Simulation summary

formula & symmetry & functional & result \\
\hline
Tm3Os & Pnma & r²SCAN & coherence length without defects in r2SCAN 1398 nm; London penetration depth without defects in r2SCAN 113 nm; product of λ and the phonons' mean square energy 43 meV²; logarithmic mean energy of the phonons that couple in r2SCAN 8.8 meV \\
HoAu & Cmcm & r²SCAN & coherence length without defects in r2SCAN 4072 nm; London penetration depth without defects in r2SCAN 58 nm; product of λ and the phonons' mean square energy 40 meV²; logarithmic mean energy of the phonons that couple in r2SCAN 7.8 meV \\
Er2 Ni2 Si3 & No. 63 & r²SCAN & coherence length without defects in r2SCAN 2345 nm; London penetration depth without defects in r2SCAN 99 nm; product of λ and the phonons' mean square energy in r2SCAN 228 meV²; logarithmic mean energy of the phonons that couple in r2SCAN 20.3 meV; depairing current density without defects 0.00 MA/cm² \\